DFT results

- HfN (Fm-3m), dissolved Os, rich limits set by the pure elements or spontaneous vacancies, ignoring other compounds: r²SCAN (remark: this method missed its lab check) equilibrium activation energy of diffusion by Hf vacancies, from its most stable site (Hf-rich) 3.49 eV, equilibrium activation energy of diffusion by N vacancies, from its most stable site (Hf-rich) 3.17 eV, equilibrium activation energy of diffusion by Hf vacancies, from its most stable site (N-rich) 2.60 eV, equilibrium activation energy of diffusion by N vacancies, from its most stable site (N-rich) 5.82 eV